Computed values

| Crystal | Space group | Case | Method | Remark | Result |
|---|---|---|---|---|---|
| amorphous indium-zinc oxide (1:1 In:Zn) | - | O vacancy (charge +1; the missing O was bonded to 1 In and 3 Zn; nearest metals In at 1.8 Å, Zn at 1.9 Å, Zn at 2.2 Å, Zn at 2.6 Å and Zn at 3.3 Å) | HSE06 on r2SCAN geometries | not checked against measurements; a learned potential made the glass; it may ionize in a larger cell; this form is never the stable one in HSE06 | standard deviation of the whole ESR pattern from In, Ga and H hyperfine splittings 405.9 mT; standard deviation of the whole ESR pattern from In, Ga and H hyperfine splittings (without the nucleus that adds most) 16.3 mT; participation ratio of the spin (as a share of a cell of about 160 atoms) 0.043 |
| dissociative electron attachment to gas-phase FeOBr yielding FeO⁻ + Br | - | - | CCSD(T)//ωB97X-D3(BJ) | not checked against measurements; some of this molecule's thresholds have a large triples correction | thermochemical threshold energy at 0 K 2.10 eV |
| one Sb atom on free-standing graphene with a six-atom hole (one ring) | - | - | rev-vdW-DF2 on r2SCAN+rVV10 geometries | the same calculation in r2SCAN+rVV10 missed its lab check | binding energy (at its deepest site, against the free atom, positive if bound) 6.22 eV; energy relative to an adatom on the pristine sheet (at its deepest site) -6.04 eV |
| the aqueous cleavage of the Si-O bond of Si(OH)3-OSiF3 (a cluster model of SiO2) by HF | - | 3 further explicit waters, etchant at 1 mol/L, associative path | PBE0-D3(BJ)/SMD//B3LYP-D4 | this method missed its lab check | Gibbs energy barrier at 25 °C (largest rise from the reactants or any minimum reached first) 44.5 kJ/mol; log10 of the Eyring rate per bond in s⁻¹ (25 °C, 1 mol/L of etchant) 5.0 |
| HfSiO4 | I41/amd | vacancy of Si, charge -2, spin 1, about C2 symmetry, nucleus: Hf with 8 O at 2.05 to 2.27 Å, 2.05 Å from the atom with the most spin, mean of 2 alike | DD-PBE0 on HSE06 geometries | this charge is never the stable one; the isotropic part lacks core polarization | isotropic ¹⁷⁷Hf hyperfine coupling a -4.18 MHz; axial ¹⁷⁷Hf hyperfine coupling b (A∥ = a + 2b) 1.35 MHz |
| vacancy of Pd in free-standing monolayer PdSe2 (pentagonal) | - | - | r2SCAN+rVV10 | such values missed their lab check | transition level above valence band (+1/0) -0.31 eV; transition level below conduction band (+1/0) 1.92 eV; transition level relative to the vacuum level (+1/0) -5.92 eV; transition level above valence band (0/-1) 0.99 eV; transition level below conduction band (0/-1) 0.62 eV; transition level relative to the vacuum level (0/-1) -4.62 eV |
| bare CoSi2(111), ending in a Si-Co-Si trilayer | - | reaction MoO2Cl2 → MoOCl2* + O*, 1.10 nm² cell | r2SCAN+rVV10 | this method missed its lab check on barriers; a higher saddle may lie on the way; other bonds change too; the adsorbed molecule has a nearly broken bond | activation barrier (from the adsorbed state) 0.97 eV |
| Y3Au2 | P4/mbm, tetragonal | structure optimized with r2SCAN | r²SCAN | - | mean Fermi velocity 2.22 ×10⁵ m/s |
| WCl5 on the Si-precovered (14.5 atoms nm⁻²), Si-terminated tetragonal WSi2(112) surface | - | simulation cell of 1.24 nm² in the surface plane | rev-vdW-DF2 | the search may have missed a lower arrangement of the layer | shortest bond from adsorbate W to surface Si 2.50 Å; shortest bond from adsorbate Cl to surface Si 2.23 Å; longest W-Cl bond length within the adsorbate 2.66 Å |
| cubic yttrium(III) oxide | - | O_i-H_i, charge +1, atom: Y with 7 O at 2.23 to 2.37 Å and 1 H at 2.35 Å, 2.3 Å from the defect | r²SCAN | - | Bader charge of Y (ground state) 2.20 e; change in the Bader charge of Y (from the perfect crystal) 0.00 e |
| Si2N2O glass | - | reaction Si-N + HF → Si-F + H-N of one molecule with one Si-N bond, average of 3 typical bonds | rev-vdW-DF2 on r2SCAN+rVV10 geometries | the same calculation in r2SCAN+rVV10 missed its lab check on reaction energies; a learned potential made the glass; many such bonds gave no path; at some sites the attacked bond doesn't fully break | reaction energy (from the free gas and the empty glass, negative if favourable) 0.40 eV |
| amorphous indium-zinc oxide (1:5 In:Zn) | - | O atom (bonded to 1 In and 3 Zn; 3.95 Å from the defect) at interstitial H (charge +1; as a hydroxyl; nearest metals Zn at 2.5 Å, Zn at 2.5 Å, Zn at 2.5 Å, Zn at 2.6 Å and Zn at 2.7 Å) | r²SCAN | not checked against measurements; a learned potential made the glass; without the cell's charged background, about 0.2 eV higher per unit of positive charge; with the core hole its sign may differ | initial-state O 1s binding-energy shift (relative to its element's mean in the defect-free film) 0.54 eV; initial-state O 1s binding-energy shift (relative to the same atom without the defect) 0.09 eV |
| the gas-phase dissociative electron attachment e⁻ + IrMe(CO)2 → Ir(CO)2⁻ + CH3 | - | - | PBE0-D3(BJ)//ωB97X-D3(BJ) | not checked against measurements | thermochemical threshold energy at 0 K 0.35 eV |
| loss of one Cl atom from adsorbed MoOCl3 to the surface, forming MoOCl2* and Cl*, on Si-terminated MoSi2(112) in the tetragonal phase | - | - | harmonic transition-state theory on RPBE//rev-vdW-DF2 | it probably has a faster way to split | log10 of the forward rate constant in s⁻¹ (200 °C) 12.7; log10 of the forward rate constant in s⁻¹ (300 °C) 12.7; log10 of the forward rate constant in s⁻¹ (400 °C) 12.6; log10 of the backward rate constant in s⁻¹ (300 °C, per site at unit coverages) 1.9; log10 of the reaction probability per collision from the gas (300 °C) 0.0 |
| chlorine on Co sites in the B20 CoSi(001) / N-terminated TiN(111) coincidence interface | - | substituting on the most compressed Co site, one solute atom per 1.15 nm², matched at 6:15 surface cells, rotated by 0°, TiN strained by 1.5% and -2.4% | r²SCAN | not checked against measurements; an idealized interface, with no sites tried inside the TiN; may not be fully relaxed; the host has moments that may be an artifact; the interface was relaxed in a higher electronic state; the solute relaxes over 1 Å off that site | segregation energy from a substitutional site in bulk CoSi (negative if bound) -4.38 eV |
| 5-layer stack of WS2 in AbA CaC AcA BaB AbA stacking | - | stacking written from the bottom layer up, anion sites capitalized | r2SCAN+rVV10 | - | lattice constant (fixed at the lone layer's) 3.173 Å |
| first intermediate in the aqueous cleavage of the Si-O bond of Si(OH)3-OAs(OH)2 (a cluster model of arsenic-doped oxide) by H3PO4 | - | 3 further explicit waters, etchant at 1 mol/L, associative path; at this point: adduct | ωB97M-V/SMD//B3LYP-D4 | - | Si-O Wiberg bond order (bond to the leaving group) 0.65; intrinsic atomic orbital charge on the central Si 1.85 e; intrinsic atomic orbital charge on the leaving O -0.95 e |
| Zr(NMe2)4 adsorbed on bare Si(100), with buckled dimers (p(2×2)) | - | coverage 0.85 per nm², intact | ωB97M-V//r2SCAN+rVV10 | the same calculation in r2SCAN+rVV10 missed its lab check | adsorption energy (negative if bound) -4.76 eV |
| SiH2Cl2 adsorbed on Co/Si-terminated CoSi(100) precovered with 20.5 Co per nm² | - | 1.17 nm² cell | RPBE//rev-vdW-DF2 | the same calculation in rev-vdW-DF2 missed its lab check on clean surfaces; it may split as it lands | adsorption energy (negative if bound) 0.31 eV |
| acetylacetone (enol) adsorbed on bare α-Al2O3(0001) | - | molecularly adsorbed at 0.73 per nm² | r2SCAN+rVV10 | at best metastable, as a reacted form is lower in r2SCAN+rVV10 | net Bader charge on the adsorbate -0.03 e; vacuum level shift on adsorption -0.82 eV |
| bare Ru(10-10) | - | HfCl4 adsorbed, 0.92 nm² cell | RPBE//r2SCAN+rVV10 | not checked against measurements; its electronic state is in doubt; r2SCAN+rVV10's magnetism here may be an artefact | molecular adsorption energy (negative if bound) -2.03 eV |
| saddle point for H migration into the Mo(110) surface | - | between the most stable absorbed states of H at depths ≤ 2.15 Å and 2.15–4.3 Å, at 1.8 atoms/nm² | rev-vdW-DF2 | - | height of H above the clean surface's top atoms -2.10 Å; distance from H to the nearest Mo 1.77 Å; Bader charge of H -0.46 e |
| amorphous Si3N4 with surface densities of 4.3 NH2 and 4.3 NH per nm² | - | tricarbonyl(cycloheptatriene)molybdenum adsorbed on a full inhibitor layer of butanal (bound by butanal → C4H8O*; 0.9 per nm²), lateral cell area: 1.16 nm² | transition-state theory on HSE06-D3(BJ)//r2SCAN+rVV10 | not checked against measurements; one patch of a glass that a learned potential made; the slab has a lower form; with estimated vibrations | Arrhenius activation energy of molecular desorption (250 °C) 0.90 eV; log10 of the rate constant of molecular desorption in s⁻¹ (150 °C) 7.2; log10 of the rate constant of molecular desorption in s⁻¹ (250 °C) 9.3; log10 of the rate constant of molecular desorption in s⁻¹ (350 °C) 10.7 |
| a free-standing (001) film of 4 cation layers cut from polar orthorhombic (Pca21) Hf0.5Zr0.5O2 | - | polar axis c, Hf and Zr in alternate planes, with 2 H2O taken up on each face and 1 × (H⁺ taken off on the positive face and H⁺ added on the negative face) per 26 Å² cell | r2SCAN+rVV10 | not checked against measurements; rough, as the bare film leaves this phase | energy change from the bare film (per cell, taking up H2O, negative if favorable) -6.556 eV |